At the DFT-r2SCAN level, orthorhombic Ca$_5$La (Amm2) shows a site moments (La) of 0.30 μB.
At the DFT-r2SCAN level, orthorhombic EuPdCd (Pnma) shows a site moments (Eu) of 6.81 μB and a site moments (Pd) of -0.04 μB.